{"formula": "nickel disilicide (NiSi2)", "case": "type A step (close-packed edge, {100}-type riser) between (111) terraces, CaF2-type, no reconstruction, step one layer high", "xc": "RPBE on rescaled PBEsol geometries", "remark": "not checked against measurements; not resolved from the numerical error", "inverse-square step repulsion constant A (A/w² contribution to the step energy per length at separation w) [meV Å]": -787}